First-principles data

With r2SCAN, we obtain for N1 Sn1 Y3 (space group Pm3̄m, cubic) an interband part of Im ε(ω) at a photon energy of 3 eV of 14 and an interband part of Im ε(ω) at a photon energy of 5 eV of 7.5. Calculations on Fe1 Mg2 Rh4 Ti1 (space group P4/mmm, tetragonal) with r2SCAN yield an interband part of Im ε(ω) at a photon energy of 0.5 eV of 19, an interband part of Im ε(ω) at a photon energy of 0.75 eV of 40, an interband part of Im ε(ω) at a photon energy of 1 eV of 52, an interband part of Im ε(ω) at a photon energy of 1.25 eV of 36, an interband part of Im ε(ω) at a photon energy of 1.5 eV of 30 and an interband part of Im ε(ω) at a photon energy of 2 eV of 25. With r2SCAN, we obtain for Cu2 Ir1 Mg8 (space group C2/m, monoclinic) an interband part of Im ε(ω) at a photon energy of 3 eV of 9.0 and an interband part of Im ε(ω) at a photon energy of 5 eV of 2.9. Calculations on As2 Ni1 Ta1 (space group Pnma, orthorhombic) with r2SCAN yield an interband part of Im ε(ω) at a photon energy of 0.5 eV of 44, an interband part of Im ε(ω) at a photon energy of 0.75 eV of 47, an interband part of Im ε(ω) at a photon energy of 1 eV of 38, an interband part of Im ε(ω) at a photon energy of 1.25 eV of 33, an interband part of Im ε(ω) at a photon energy of 1.5 eV of 26 and an interband part of Im ε(ω) at a photon energy of 2 eV of 18. Calculations on Ag1 Cu3 Ge4 La2 (space group P4̄m2, tetragonal) with r2SCAN yield an interband part of Im ε(ω) at a photon energy of 0.5 eV of 77, an interband part of Im ε(ω) at a photon energy of 0.75 eV of 45, an interband part of Im ε(ω) at a photon energy of 1 eV of 27, an interband part of Im ε(ω) at a photon energy of 1.25 eV of 18, an interband part of Im ε(ω) at a photon energy of 1.5 eV of 14 and an interband part of Im ε(ω) at a photon energy of 2 eV of 19. With r2SCAN, we obtain for Co2 Ni2 Rh1 (space group C2/m, monoclinic) an interband part of Im ε(ω) at a photon energy of 0.5 eV of 115, an interband part of Im ε(ω) at a photon energy of 0.75 eV of 68, an interband part of Im ε(ω) at a photon energy of 1 eV of 52, an interband part of Im ε(ω) at a photon energy of 1.25 eV of 40, an interband part of Im ε(ω) at a photon energy of 1.5 eV of 33 and an interband part of Im ε(ω) at a photon energy of 2 eV of 26. Calculations on Zn5Ga2 (space group I4/mmm) with r2SCAN yield an interband part of Im ε(ω) at a photon energy of 0.5 eV of 181, an interband part of Im ε(ω) at a photon energy of 0.75 eV of 121, an interband part of Im ε(ω) at a photon energy of 1 eV of 58, an interband part of Im ε(ω) at a photon energy of 1.25 eV of 32, an interband part of Im ε(ω) at a photon energy of 1.5 eV of 26 and an interband part of Im ε(ω) at a photon energy of 2 eV of 21. With r2SCAN, we obtain for Ag5As (space group Cmmm) an interband part of Im ε(ω) at a photon energy of 0.5 eV of 56, an interband part of Im ε(ω) at a photon energy of 0.75 eV of 47, an interband part of Im ε(ω) at a photon energy of 1 eV of 32, an interband part of Im ε(ω) at a photon energy of 1.25 eV of 29, an interband part of Im ε(ω) at a photon energy of 1.5 eV of 24 and an interband part of Im ε(ω) at a photon energy of 2 eV of 14.